{"compound": "ordered Rb0.5K0.5HI2", "space_group": "I422", "system": "I422 ordering, 33% unlike pairs", "method": "MACE-MPA-0 (machine-learned potential)", "V/N [A^3/atom]": 37.9}